Within HSE03, CBrN in Imm2 is found to have a calculated minimum direct energy gap of 6.320 eV and a hole effective mass (harmonic mean over directions) of 1.590 mₑ.

HgCd4Se2Te3 in R3m (constrained to the HgZn4Se2Te3 lattice) was studied in DFT-PBEsol (remark: doubtful: the gap is so narrow that the bands may be crossed or inverted), where its calculated minimum direct energy gap equals 0.102 eV.

Within PBE0, Zn3SeTe2 in C222 ((001) in-plane biaxial strain of +0.75%) is found to have a calculated minimum direct energy gap of 1.712 eV.

When unstrained Bi2Te2Se (R-3m) is measured, the band gap is 0.29 eV (maximum of Bi2Te3-Bi2Se3 solid solutions, near this composition). Within DFT (LDA), tetradymite-type Bi2Te2Se (-1.5% [1-100] uniaxial strain) (remark: doubtful: the gap is so narrow that the bands may be crossed or inverted) is found to have a calculated minimum direct energy gap of 0.028 eV.

Within PBEsol+D3(BJ), C22H15I2O6P in P1 is found to have a calculated minimum direct energy gap of 2.564 eV.

XeCl2 in I4/mmm was studied in r²SCANh, where its calculated minimum direct energy gap equals 4.345 eV.

Ca2AsI in P3m1 was studied in GW (G0W0@PBE), where its calculated minimum direct energy gap equals 2.970 eV.

Within DFT-HSE06, Pb2GeMgTe4 in Cmmm (pressurized to 2 GPa) (remark: doubtful: the gap is so narrow that the bands may be crossed or inverted) is found to have a calculated minimum direct energy gap of 0.933 eV.

Within DFT-HSE06, ZnPb3S4 in R-3m is found to have a calculated minimum direct energy gap of 0.978 eV.

In the lab, TeI (α, P-1) shows a band gap of 1.3 eV (single crystal, electrical conductivity vs temperature). Within r²SCAN+D3(BJ), tellurium(I) iodide in P-1 is found to have a calculated minimum direct energy gap of 1.174 eV.

Hf2TiSe6 (hafnium titanium selenide) in C2/m (uniaxial ε_[010] = +1%, ε_⊥ = 0) was studied in r²SCAN+D3(BJ), where its calculated minimum direct energy gap equals 0.294 eV.

Experiment gives PbCl2 (Pnma) a band gap of 4.86 eV (orthorhombic, 5 K, from n=1 and n=2 excitons, assumed hydrogenic, exciton series). cotunnite (plumbous chloride) was studied in DFT (LDA), where its calculated minimum direct energy gap equals 3.754 eV.